DFT results

1. SiC (Imm2), (010) biaxial strain, ε = +1.5%: HSE06 computed smallest direct gap 2.555 eV; vs lab value: unstrained SiC (cubic, F-43m): smallest direct gap 6.0 eV (300 K)
2. Mg<sub>2</sub>Cd<sub>3</sub>HgS<sub>6</sub> (P3m1): mBEEF electron effective mass 0.21 electron masses
3. ZrNiCuIn (F-43m): r²SCAN lowest optical phonon at the zone centre (negative if imaginary) 120.4 cm⁻¹
4. TiMoN (P4/nmm), fixed HfMoN cell: PBEsol density of states within about 0.2 eV of the Fermi level 0.628 states/eV per atom
5. Ag<sub>2</sub>CdGeTe<sub>4</sub> (I-42m): rev-vdW-DF2 volume 32.3 Å³ per atom
6. RbAg2H2F (I4/mmm), with the lattice vectors of RbK2H2F: PBEsol (remark: without LO-TO splitting) highest zone-center phonon 1678 cm⁻¹
7. Mo<sub>3</sub>SSe<sub>4</sub>Te (Cm), (100) biaxial strain, ε = -3.6%: r²SCAN+D3(BJ) mean in-plane stress, positive in tension -5.297 GPa
8. Zr<sub>2</sub>NbRh (P4/mmm): HSE06 (remark: doubtful: it includes the strain energy of another functional's geometry) formation energy -0.46 eV per atom